Simulation summary

thiospinel NiCo₂S₄, (111) surface plane, top layer Co, then Ni; DFT (r2SCAN); work function: 4.30 eV
NdBi2O4I (P4/mmm), interstitial H; r²SCAN with HSE06 band edges (remark: 4f levels left out); (0/1+) defect level above the top of the valence band: 2.04 eV; (0/1+) defect level below the bottom of the conduction band: 0.00 eV
sinoite (Si₂N₂O), boron substituting for silicon adjacent to an oxygen antisite on the nitrogen site; hybrid DFT (HSE06) (remark: shallow levels aren't counted); highest stable charge state q_max: 1 e; lowest stable q: -2 e
trigonal SrAg₂S₂ (P3̄m1, #164), (101̄2) surface plane, top layer S, then Ag, from the bulk band edges; hybrid DFT (HSE06); EA: 3.52 eV
orthorhombic Y₂Mo₃O₁₂ (Pba2, #32), zirconium substituting for yttrium, site 4c at 0.19 0.5 0.47; r²SCAN with HSE06 band edges (remark: further charges may be stable); (0/1+) defect level above the top of the valence band: 3.72 eV; (0/1+) defect level below the bottom of the conduction band: 1.31 eV
rhombohedral Y₆WO₁₂ (R3̄, #148), yttrium vacancy defect; r²SCAN with HSE06 band edges; (2-/1+) defect level above the top of the valence band: 1.59 eV; (2-/1+) defect level below the bottom of the conduction band: 2.95 eV; (3-/2-) defect level above the top of the valence band: 1.89 eV; (3-/2-) defect level below the bottom of the conduction band: 2.65 eV
double perovskite Ba₂ZnMoO₆, potassium substituting for barium, in the growth that favours it most; r²SCAN with HSE06 band edges; defect formation energy at mid-gap: 0.93 eV
D022 NbPd3 (I4/mmm), (101) surface, ending in half a plane of Pd over Pd and Nb; DFT (r2SCAN); specific surface energy: 2.30 J/m^2
tetragonal Ca₂FeO₃Cl (P4/nmm, #129), (102) surface plane, top layer O, then Fe, Ca, O and O; r²SCAN+U; specific surface energy: 0.82 J/m^2
orthorhombic NaCuTiS₃ (Pnma, #62), nitrogen substituting for sulfur, site 4c at 0.09 0.25 0.57, in the growth that favours it most; r²SCAN with HSE06 band edges; defect formation energy at mid-gap: 1.30 eV
Sr2YSbO6 (R-3), (11-20) surface, ending in O over O and O, from the bulk band edges; hybrid DFT (HSE06); ionization potential (IP): 7.16 eV
HfO₂, oxygen vacancy diffusion, monoclinic, q=+2; RPA+ on r²SCAN's orbitals (remark: not checked against measurements); activation energy for one nearest-neighbor hop (2.53 Å): 0.87 eV
rhombohedral Ba₂Ni₂Ge (R3̄m, #166), (0001) surface plane, top layer Ba, then Ni; r²SCAN+rVV10; work of cleavage: 50.6 meV Å⁻²; directionally averaged tensile surface stress: -0.3 N/m
monoclinic Mg₂TaN₃ (C2/m, #12), carbon substituting for nitrogen, site 4i at 0.23 0 0.74; hybrid DFT (HSE06) (remark: further charges may be stable); (1-/0) defect level above the top of the valence band: 0.28 eV; (1-/0) defect level below the bottom of the conduction band: 1.86 eV
orthorhombic CuCdVO₄ (Cmcm, #63), (100) surface plane, top layer O, then CuCdVO₂, from the bulk band edges; hybrid DFT (HSE06); ionization potential (IP): 5.77 eV
monoclinic Tl₂HfSe₃ (P2₁/m, #11); r²SCAN+rVV10 with HSE06 band edges; n-type doping limit below the CBM: 0.06 eV
hexagonal Zr₂N₂Se (P6₃/mmc, #194), (0001) surface plane, top layer a half layer of Se, then Zr; DFT (r2SCAN); specific surface energy: 1.02 J/m^2
monoclinic Ni₂VSn (C2/m, #12), (101̄) surface plane, top layer a half layer of Ni, then VSn; DFT (r2SCAN); displacement of surface nickel atoms away from the middle of the slab: -0.35 Å
Sc₂O₃, Hᵢ migration, bixbyite, q=-1; hybrid DFT (HSE06) (remark: this method missed its lab check); 3D migration barrier: 1.56 eV
tetragonal BeAl₂SiN₄ (I4̄2m, #121), lithium substituting for beryllium; r²SCAN with HSE06 band edges (remark: further charges may be stable); emission bandwidth at room temperature for electron capture by a center of charge 0: 0.63 eV
VFeO₃ (R3̄c, #167), random-alloy phase; hybrid DFT (HSE06); computed band-gap energy: 1.99 eV
wurtzite-derived BeSiN₂, silicon interstitial; r²SCAN with HSE06 band edges (remark: further charges may be stable); (2-/1-) defect level above the top of the valence band: 5.71 eV; (2-/1-) defect level below the bottom of the conduction band: 0.80 eV
stannite Cu2CdSnS4 (I-42m); DFT (r2SCAN); average volume per atom: 21.2 Å³/atom
Ni3P-type Ta₃Ge, dilute boron substituting for germanium; DFT (r2SCAN); ΔH_soln (at solute saturation): 0.83 eV; change in volume on solute incorporation: -8.6 Å³ per solute atom
zinc-blende GeSi (F-43m), interstitial Si, in the growth that favours it most; r²SCAN with HSE06 band edges; formation energy at the VBM for charge state +2: 3.08 eV; formation energy at the VBM for charge state +1: 3.67 eV; formation energy at the VBM for charge state 0: 3.93 eV; formation energy at the VBM for charge state -1: 5.21 eV; formation energy at the VBM for charge state -2: 6.66 eV
trigonal CaMn₈S₁₆ (P3̄m1, #164), (0001) surface plane, top layer 4 S, then 4 Mn; r²SCAN+rVV10; work function: 5.59 eV
orthorhombic PdTe₂ (Cmce, #64), (110) surface plane, top layer Te, then Pd; r²SCAN+rVV10; specific surface energy: 0.66 J/m^2
monoclinic PaSbSe₄ (C2/m, #12); r²SCAN+rVV10; energy cost of exfoliation per unit area (ΔE_exf): 16.1 meV Å⁻²; energy cost per atom of exfoliating a layer: 78 meV atom⁻¹; monolayer ionization energy: 6.00 eV
hexagonal CsCdBr₃ (P6₃/mmc, #194), yttrium substituting for cadmium; r²SCAN+rVV10 with HSE06 band edges; number of unpaired electrons (q = +1): 0.00; number of unpaired electrons (q = 0): 1; number of unpaired electrons (q = -1): 0.00
monoclinic TiGe₂O₆ (C2/c, #15), (111̄) surface plane, top layer O, then Ge; DFT (r2SCAN); energy of occupied surface states above the valence band maximum: 0.35 eV; directionally averaged tensile surface stress: 0.2 N/m
KBiP2S6 (P21), (100) surface, ending in S over S, from the bulk band edges; hybrid DFT (HSE06); ionization potential (IP): 6.71 eV
orthorhombic Sr₃AlSb₃ (Cmce, #64), antimony interstitial; r²SCAN+rVV10 with HSE06 band edges; (1-/1+) defect level above the top of the valence band: 0.63 eV; (1-/1+) defect level below the bottom of the conduction band: 0.40 eV